First-principles data

Calculations on the reaction Cl* + H* → HCl(g) (recombinative desorption) at two bonded surface atoms (In-Cl and P-H) on otherwise clean InP(110) (1.47 nm² cell) with r2SCAN+rVV10 yield a transition-state interatomic distance of the Cl–H bond made in the reaction of 1.57 Å, a TS bond length of the P–H bond that is cleaved of 1.73 Å, a TS bond length of the In–Cl bond that is cleaved of 2.67 Å and a lower bound on the imaginary mode frequency at the first-order saddle point of 610 cm-1.